Calculated properties

## Ga₄Al₂P₃Sb₂As in R3
PET-OMat-S (machine-learned potential) results
K0: 61 GPa